α-cristobalite SiO$_2$(101) surface with 4.9 single silanol groups per nm², adsorbed product of the step O-H* + SiMe3Cl → O-SiMe3* + HCl, surface coverage 0.61 nm⁻²; r2SCAN on r2SCAN+rVV10 geometries (remark: the product may have lower forms); ΔE$_{vac}$ (adsorbate-covered minus adsorbate-free surface) -0.27 eV
hydroxylated ($\bar{1}$11) surface of monoclinic HfO$_2$ with 2.3 terminal and 2.3 bridging OH groups per nm², intact adsorbed SiMe3(NHSiMe3), surface coverage 0.76 nm⁻²; r2SCAN on r2SCAN+rVV10 geometries; ΔE$_{vac}$ (adsorbate-covered minus adsorbate-free surface) -0.63 eV